{"formula": "BH3 adsorbed on Rh(211) precovered with 10.3 B per nm²", "case": "1.07 nm² cell", "xc": "rev-vdW-DF2", "remark": "this method missed its lab check on clean surfaces", "adsorption energy (negative if bound) [eV]": -2.63, "change in adsorption energy from the clean surface (positive if weaker) [eV]": 0.11}
{"formula": "adsorbed Ir(C2H4)2(acac) on iridium (111) carrying 6.2 CH3/nm²", "case": "1.61 nm² cell, acac: acetylacetonate", "xc": "RPBE//rev-vdW-DF2", "remark": "the same calculation in rev-vdW-DF2 missed its lab check on clean surfaces", "adsorption energy (negative if bound) [eV]": 0.35}
{"formula": "SiHMe3 adsorbed on bare β-Si3N4(0001)", "case": "non-dissociative adsorption, θ = 0.67 nm⁻²", "xc": "RPBE-D3//r2SCAN+rVV10", "remark": "not checked against measurements; the surface is metastable, as it has a lower form; at best metastable, as a reacted form is lower in r2SCAN+rVV10", "adsorption energy (negative if bound) [eV]": -1.34}
{"formula": "Al(C2H5)3* on Al/Co-terminated CoAl(110) precovered with 14.3 Al*/nm²", "case": "slab cell with a surface area of 0.91 nm²", "xc": "r2SCAN+rVV10//rev-vdW-DF2", "remark": "the same calculation in rev-vdW-DF2 missed its lab check on clean surfaces; an adsorbed state may be short-lived; it may split as it lands; the slab's lower magnetic state isn't used", "adsorption energy (negative if bound) [eV]": -1.78, "change in adsorption energy from the clean surface (positive if weaker) [eV]": 0.11}
{"formula": "Mo((CH3)3CN)2Cl2 adsorbed on Mo(110) precovered with 3.4 C2H5 per nm²", "case": "slab cell with a surface area of 1.75 nm²", "xc": "rev-vdW-DF2", "remark": "this method missed its lab check on clean surfaces; it may split as it lands", "adsorption energy (negative if bound) [eV]": -3.99}
{"formula": "Ru(acac)3 adsorbed on Ru(10-15) precovered with 1.2 acac per nm²", "case": "1.69 nm² cell, acac: acetylacetonate", "xc": "optB88-vdW//rev-vdW-DF2", "remark": "the same calculation in rev-vdW-DF2 missed its lab check on clean surfaces", "adsorption energy (negative if bound) [eV]": -4.56, "change in adsorption energy from the clean surface (positive if weaker) [eV]": 1.07}
{"formula": "Ti(N(CH3)2)2Cl2 adsorbed on Si-terminated C54-TiSi2(111) precovered with 8.8 Cl per nm²", "case": "slab cell with a surface area of 1.36 nm²", "xc": "optB88-vdW//rev-vdW-DF2", "remark": "the same calculation in rev-vdW-DF2 missed its lab check on clean surfaces; the surface itself rearranges; the layer rearranges into a lower form than its reference; the search may have missed a lower arrangement of the layer; may include a further rebuilding of the surface", "adsorption energy (negative if bound) [eV]": -0.78}
{"formula": "AlCl3 adsorbed on Al/Ni-terminated NiAl(110) precovered with 8.5 CO per nm²", "case": "0.94 nm² cell", "xc": "r2SCAN+rVV10//rev-vdW-DF2", "remark": "the same calculation in rev-vdW-DF2 missed its lab check on clean surfaces", "adsorption energy (negative if bound) [eV]": -0.79}
{"formula": "Cl adatom on CH3O-precovered, Si-terminated TaSi2(10-12) (7.9 CH3O per nm²)", "case": "slab cell with a surface area of 1.53 nm²", "xc": "r2SCAN+rVV10//rev-vdW-DF2", "remark": "the same calculation in rev-vdW-DF2 missed its lab check on clean surfaces; the surface itself rearranges; the layer rearranges into a lower form than its reference; an adsorbed state may be short-lived; the layer has a lower arrangement that the search missed; the search may have missed a lower arrangement of the layer; may include a further rebuilding of the surface", "adsorption energy (negative if bound) [eV]": -3.34}
{"formula": "Ru(CO)4 adsorbed on Ru/Si-terminated CsCl-type RuSi(110) precovered with 16.5 Ru per nm²", "case": "0.97 nm² cell", "xc": "optB88-vdW//rev-vdW-DF2", "remark": "the same calculation in rev-vdW-DF2 missed its lab check on clean surfaces; the program warned about an electronic state; an adsorbed state may be short-lived; it may split as it lands", "adsorption energy (negative if bound) [eV]": -5.07}
{"formula": "Ti(OiPr)4 adsorbed on fluorinated monoclinic ZrO2(-111), with 18.0 F per nm²", "case": "coverage 0.56 per nm², intact", "xc": "HSE06-D3//r2SCAN+rVV10", "remark": "not checked against measurements; the surface is metastable, as it has a lower form; a bond of the surface opens", "adsorption energy (negative if bound) [eV]": -2.44}
{"formula": "HNMe2 adsorbed on α-quartz SiO2(10-10) with 7.6 vicinal silanols per nm²", "case": "non-dissociative adsorption, θ = 0.76 nm⁻²", "xc": "HSE06-D3//r2SCAN+rVV10", "remark": "the same calculation in r2SCAN+rVV10 missed its lab check; at best metastable, as a reacted form is lower in r2SCAN+rVV10", "adsorption energy (negative if bound) [eV]": -0.85}
{"formula": "BCl3 adsorbed on bare Si(111), with adatoms and rest atoms (2×2)", "case": "coverage 0.65 per nm², intact", "xc": "r2SCAN+rVV10", "remark": "this method missed its lab check; at best metastable, as a reacted form is lower in r2SCAN+rVV10", "adsorption energy (negative if bound) [eV]": -1.40}
{"formula": "Co(EtCp)2 adsorbed on Si-terminated CoSi2(111) precovered with 2.0 (EtCp) per nm²", "case": "slab cell with a surface area of 1.49 nm²", "xc": "r2SCAN+rVV10//rev-vdW-DF2", "remark": "the same calculation in rev-vdW-DF2 missed its lab check on clean surfaces; the search may have missed a lower arrangement of the layer", "adsorption energy (negative if bound) [eV]": -1.01}
{"formula": "adsorbed HfF4 on the silicon-terminated (210) surface of HfSi (indexed with b < c < a)", "xc": "r2SCAN+rVV10//rev-vdW-DF2", "remark": "the same calculation in rev-vdW-DF2 missed its lab check", "adsorption energy (negative if bound) [eV]": -2.70, "formation energy (against Hf(s), HF(g) and H2(g)) [eV]": -9.31}
{"formula": "HCl adsorbed on the silicon-terminated (112) face of tetragonal WSi2 already covered with 14.5 oxygen atoms per square nanometer", "case": "slab cell with a surface area of 1.24 nm²", "xc": "r2SCAN+rVV10//rev-vdW-DF2", "remark": "the same calculation in rev-vdW-DF2 missed its lab check on clean surfaces; the surface itself rearranges; an adsorbed state may be short-lived; only a state on top of the layer, and a chemisorbed one may have been missed; the layer has a lower arrangement that the search missed; may include a further rebuilding of the surface", "adsorption energy (negative if bound) [eV]": -0.30}
{"formula": "adsorbed AlH(CH3)2 on IrAl(110) (mixed Al/Ir termination, F precoverage 9.8 nm⁻²)", "case": "slab cell with a surface area of 1.02 nm²", "xc": "rev-vdW-DF2", "remark": "this method missed its lab check on clean surfaces; the surface itself rearranges; the layer rearranges into a higher form than its reference, and a lower one may exist; an adsorbed state may be short-lived; it may split as it lands; the layer has a lower arrangement that the search missed; the search may have missed a lower arrangement of the layer; may include a further rebuilding of the surface", "adsorption energy (negative if bound) [eV]": -4.08}
{"formula": "Si(OEt)4 adsorbed on chlorinated rutile TiO2(110), with 2.6 terminal Cl and 2.6 bridging Cl per nm²", "case": "coverage 0.87 per nm², intact", "xc": "ωB97M-V//r2SCAN+rVV10", "remark": "not checked against measurements; depends on the slab's thickness", "adsorption energy (negative if bound) [eV]": -1.22}
{"formula": "Al(C2H5)3 on the CH3-modified Al3Ti(110) slab (aluminum termination, initial CH3 surface density 7.1 per nm²)", "case": "slab cell with a surface area of 1.4 nm²", "xc": "r2SCAN+rVV10//rev-vdW-DF2", "remark": "the same calculation in rev-vdW-DF2 missed its lab check on clean surfaces; it may split as it lands; the layer has a lower arrangement that the search missed; the search may have missed a lower arrangement of the layer; the layer is metastable", "adsorption energy (negative if bound) [eV]": -0.69}
{"formula": "MoH2Cp2 adsorbed on Si-terminated tetragonal MoSi2(112) precovered with 4.8 I per nm²", "case": "slab cell with a surface area of 1.65 nm²", "xc": "r2SCAN+rVV10//rev-vdW-DF2", "remark": "the same calculation in rev-vdW-DF2 missed its lab check on clean surfaces; the surface itself rearranges; the layer rearranges into a higher form than its reference, and a lower one may exist", "adsorption energy (negative if bound) [eV]": -1.10}
{"formula": "SiHMe3 adsorbed on GaN(0001), with NH2 on three in four of the top Ga atoms and NH3 on the rest", "case": "coverage 0.95 per nm², intact", "xc": "r2SCAN+rVV10", "remark": "not checked against measurements; the slab has an unscreened polarization field", "adsorption energy (negative if bound) [eV]": -0.37}
{"formula": "EtSH adsorbed on GaAs(100)-(2×2), ending in As-S pairs", "case": "coverage 0.78 per nm², intact", "xc": "r2SCAN+rVV10", "remark": "not checked against measurements", "adsorption energy (negative if bound) [eV]": -0.62}
{"formula": "SiH(NMe2)3 adsorbed on bare Cu(100)", "case": "coverage 0.99 per nm², intact", "xc": "r2SCAN+rVV10", "remark": "this method missed its lab check", "adsorption energy (negative if bound) [eV]": -1.40}
{"formula": "SiF4 on IrSi(011) (axes b < a < c), Si termination, precovered with 15.3 Si per nm²", "case": "slab cell with a surface area of 1.57 nm²", "xc": "RPBE//rev-vdW-DF2", "remark": "the same calculation in rev-vdW-DF2 missed its lab check on clean surfaces; the layer is metastable", "adsorption energy (negative if bound) [eV]": 0.12, "change in adsorption energy from the clean surface (positive if weaker) [eV]": 0.01}
{"formula": "Si2Cl6 on the fluorinated β-Ga2O3(010) surface carrying 2.9 terminal and 8.7 bridging F atoms per nm²", "case": "non-dissociative adsorption, θ = 0.73 nm⁻²", "xc": "RPBE-D3//r2SCAN+rVV10", "remark": "not checked against measurements; the surface is metastable, as it has a lower form", "adsorption energy (negative if bound) [eV]": -0.40}
{"formula": "RuO4 adsorbed on bare wurtzite ZnO(10-10)", "case": "coverage 0.75 per nm², intact", "xc": "HSE06-D3//r2SCAN+rVV10", "remark": "not checked against measurements; the gap nearly closes, so it's sensitive to the cell and method", "adsorption energy (negative if bound) [eV]": -0.82}
{"formula": "SiH2I2 on Me-amd-precovered Ni/Si-terminated NiSi(111) (1.9 Me-amd/nm²)", "case": "1.54 nm² cell, Me-amd: N,N'-dimethylacetamidinate", "xc": "RPBE//rev-vdW-DF2", "remark": "the same calculation in rev-vdW-DF2 missed its lab check on clean surfaces; a pose with a barely broken bond is lower; an adsorbed state may be short-lived; it may split as it lands; the search may have missed a lower arrangement of the layer", "adsorption energy (negative if bound) [eV]": 0.36}
{"formula": "CH4 adsorbed on Si-terminated NbSi2(10-12) precovered with 15.6 Si per nm²", "case": "1.53 nm² cell", "xc": "r2SCAN+rVV10//rev-vdW-DF2", "remark": "the same calculation in rev-vdW-DF2 missed its lab check on clean surfaces; an adsorbed state may be short-lived; the layer has a lower arrangement that the search missed; the layer is metastable", "adsorption energy (negative if bound) [eV]": -0.21, "change in adsorption energy from the clean surface (positive if weaker) [eV]": -0.07}
{"formula": "Cl(ads) on Al3Ta(110) (Al termination, C precoverage 9.3 nm⁻²)", "case": "slab cell with a surface area of 1.4 nm²", "xc": "RPBE//rev-vdW-DF2", "remark": "the same calculation in rev-vdW-DF2 missed its lab check on clean surfaces; the surface itself rearranges; the layer rearranges into a lower form than its reference; the layer has a lower arrangement that the search missed; the search may have missed a lower arrangement of the layer; may include a further rebuilding of the surface", "adsorption energy (negative if bound) [eV]": -4.20}
{"formula": "MoOCl4 adsorbed on the Si-terminated Mo3Si(110) surface pre-covered by 14.8 O nm⁻²", "case": "slab cell with a surface area of 1.35 nm²", "xc": "rev-vdW-DF2", "remark": "this method missed its lab check on clean surfaces; the surface itself rearranges; an adsorbed state may be short-lived; only a state on top of the layer, and a chemisorbed one may have been missed; it may split as it lands; the layer has a lower arrangement that the search missed", "adsorption energy (negative if bound) [eV]": -0.50}
{"formula": "NF3 adsorbed on bare Pd(111)", "case": "coverage 0.95 per nm², intact", "xc": "r2SCAN+rVV10", "remark": "this method missed its lab check; at best metastable, as a reacted form is lower in r2SCAN+rVV10", "adsorption energy (negative if bound) [eV]": -0.42}
{"formula": "AlCl3 adsorbed on Al-terminated RuAl(100) carrying 2.5 preadsorbed C2H5C5H4 per nm²", "case": "slab cell with a surface area of 1.61 nm²", "xc": "optB88-vdW//rev-vdW-DF2", "remark": "the same calculation in rev-vdW-DF2 missed its lab check on clean surfaces; the search may have missed a lower arrangement of the layer", "adsorption energy (negative if bound) [eV]": -1.82}